We ran r2SCAN+U shifted to the HSE06 gap on SrMgMn(PO4)2 (P-1) and found that its refractive index at long wavelengths is 1.66, its electronic permittivity is 2.77, its refractive index at 589 nm is 1.68, its birefringence at long wavelengths is 0.019, its birefringence at 589 nm is 0.020 and its Abbe number is 70.